Simulation summary

* alpha-cesium monoantimonide: r2SCAN's bands fitted to HSE06's (with spin-orbit coupling) band gap used in the calculation (HSE06 with spin-orbit coupling) 1.05 eV
* ordered Mg$_{0.4}$Cd$_{0.2}$Zn$_{0.4}$Te (C2, monoclinic), temperature: 900, bands: hse06, carriers: holes, doping: 19: r2SCAN's bands fitted to HSE06's (with spin-orbit coupling) band gap used in the calculation (HSE06 with spin-orbit coupling) 2.23 eV
* RbCu2TaTe4 (Ama2): r2SCAN's bands fitted to HSE06's (with spin-orbit coupling) band gap used in the calculation (HSE06 with spin-orbit coupling) 1.70 eV
* Be$_2$ZnTe$_3$ (Cc, monoclinic): r2SCAN's bands fitted to HSE06's (with spin-orbit coupling) band gap used in the calculation (HSE06 with spin-orbit coupling) 2.44 eV
* tetrasulphur dinitride (S$_4$N$_2$) (P4$_2$nm, tetragonal): r2SCAN's bands fitted to HSE06's (with spin-orbit coupling) band gap used in the calculation (HSE06 with spin-orbit coupling) 2.30 eV
* Bi$_2$CaO$_4$ (C2/m, monoclinic): r2SCAN's bands fitted to HSE06's (with spin-orbit coupling) band gap used in the calculation (HSE06 with spin-orbit coupling) 2.81 eV
* CdI2-type magnesium dibromide: r2SCAN's bands fitted to HSE06's (with spin-orbit coupling) band gap used in the calculation (HSE06 with spin-orbit coupling) 5.50 eV
* defect chalcopyrite cadmium indium selenide: r2SCAN's bands fitted to HSE06's (with spin-orbit coupling) band gap used in the calculation (HSE06 with spin-orbit coupling) 1.76 eV